{"formula": "OH-covered wurtzite ZnO(0001) with 5.6 bridging OH groups per nm²", "case": "reaction O-Sn(OMe)3* + H2O → O-Sn(OH)(OMe)2* + MeOH (co-reactant's ligand exchange; following O-H* + Sn(OMe)4 → O-Sn(OMe)3* + MeOH; the grafted Sn is bonded to one O and one OH of the surface), in-plane supercell area 1.08 nm²", "xc": "r2SCAN+rVV10", "remark": "the polar slab has an unscreened field", "Bader charge of reacting Sn (TS) [e]": 2.55, "Bader charge of reacting H (TS) [e]": 0.62}